compound, space group, system, method, remark, result
tetragonal BaHgAsF, "P4/nmm, No. 129", -, r²SCAN, -, unit cell dimension a 4.485 angstrom; unit-cell edge length c 9.310 angstrom; crystallographic density D_x 7.658 g/cm³; average nearest-neighbor distance ⟨d_NN⟩ 2.742 angstrom; shortest interatomic distance d_min 2.664 angstrom
tetragonal Ta3Mo2Rh, "P4/mmm, No. 123", -, r²SCAN, -, formation enthalpy -0.31 eV/atom
PdTe, R3m, "(11-20) surface, 22.1 Å film", GGA-PBEsol, -, work function 4.80 eV
tetragonal Ta2Nb2Ru(101) slab, "I4/mmm, No. 139", 9.4 Å thick, DFT-LDA, -, N(E) within ~0.2 eV of E_F 0.756 states/eV per atom
trigonal HfZr2S6, "P-31m, No. 162", -, DFT-LDA, -, bulk elastic modulus 47 GPa
CaZnPtGe2, I-4m2, "Cd substituting for Ca, 1 in 5", PET-OMAD-S (machine-learned potential), -, energy of substitution 2.63 eV
Ti5Sb3, -, "(101) film, about 7 Å thick, with Zr for the outermost Ti", DFT-LDA, -, calculated energy band gap 0.00 eV
orthorhombic BaLaNO, "Pca21, No. 29", -, MS1, doubtful: it includes the strain energy of another functional's geometry, formation enthalpy -2.03 eV/atom
KHgC2N2I, Cmcm, "Ba substituting for K, 1 in 6", DFT-LDA, doubtful: it includes the strain energy of another functional's geometry, energy of substitution -0.90 eV
monoclinic LaVOSe2(010) slab, "C2/m, No. 12", 3.9 Å thick, GGA-PBEsol, -, work function 4.53 eV
triclinic Na4MoN2O2, "P-1, No. 2", "neutral missing Mo atom (V_Mo), vs. pure elements, 36 atoms/cell", GGA-PBEsol, -, defect formation energy 5.72 eV
tetragonal Ca4Sb2N(100) slab, "I4/mmm, No. 139", 7.1 Å thick, r²SCAN, -, average nearest-neighbor distance ⟨d_NN⟩ 2.641 angstrom; vertical distance between the film's topmost and bottommost nuclei 4.840 angstrom; shortest interatomic distance d_min 2.369 angstrom